DFT results

When ScAlSiO5 [Pnnm] is calculated with r2SCAN meta-GGA, the formation energy is -3.33 eV atom⁻¹.
When Zn3Sb2As4 [#14] is calculated with r2SCAN+rVV10, the formation energy is -0.16 eV atom⁻¹.
When Ag2OF [#51] is calculated with r2SCAN meta-GGA, the formation energy is -0.61 eV atom⁻¹.
When PdNi3Cr3 [#63] is calculated with r2SCAN meta-GGA, the formation energy is -0.01 eV atom⁻¹.
When Cr3TiEuAs5 [#8] is calculated with r2SCAN meta-GGA, the formation energy is -0.61 eV atom⁻¹.
We ran r2SCAN+rVV10 on Ti2BiO6 [#2] and found that its formation energy is -2.62 eV atom⁻¹.
When Co2YLuC2 [#47] is calculated with r2SCAN meta-GGA, the formation energy is -0.38 eV atom⁻¹.
When LaAlSiS5 [Pbca] is calculated with r2SCAN+rVV10, the formation energy is -1.50 eV atom⁻¹.